Simulation summary

## c-BN, C–C defect pair (C_N–C_B), charge 0, C3v symmetry, atom: the other of the defect's two C, with 1 C and 3 N as neighbours
HSE06 at r2SCAN's lattice results
single-atom (Einstein) wavenumber (stiffest axis, with all other atoms held): 1040 cm-1